## hafnium(IV) oxide in Pca21, titanium–aluminum defect pair (Ti_Hf–Al_Hf), lowest-energy configuration for each charge state
HSE06 results
remark: the pair may not be bound; the supercell may bias an open shell's anisotropy; not checked against measurements
lowest of the three principal elastic dipole components, charge -2, Fermi level pinned to the VBM (positive = lattice dilation): -7.1 eV
median eigenvalue of P_ij for q = -2 and E_F = E_v (positive = lattice expansion): -0.7 eV
maximum eigenvalue of the elastic dipole tensor P_ij for q = -2 and E_F = E_VBM (positive = expansive): 7.0 eV

## 4H-carborundum, carbon–boron defect pair (C_Si–B_Si), lowest-energy configuration for each charge state
r2SCAN results
remark: not checked against measurements
lowest of the three principal elastic dipole components, charge +1, Fermi level pinned to the VBM (positive = lattice dilation): -24.0 eV
median eigenvalue of P_ij for q = +1 and E_F = E_v (positive = lattice expansion): -19.1 eV
maximum eigenvalue of the elastic dipole tensor P_ij for q = +1 and E_F = E_VBM (positive = expansive): -11.4 eV

## alpha-aluminum(III) oxide in R-3c, gallium–fluorine defect pair (Ga_Al–F_O), lowest-energy configuration for each charge state
r2SCAN results
remark: not checked against measurements
lowest of the three principal elastic dipole components, charge +1, Fermi level pinned to the VBM (positive = lattice dilation): 2.4 eV
median eigenvalue of P_ij for q = +1 and E_F = E_v (positive = lattice expansion): 6.3 eV
maximum eigenvalue of the elastic dipole tensor P_ij for q = +1 and E_F = E_VBM (positive = expansive): 11.9 eV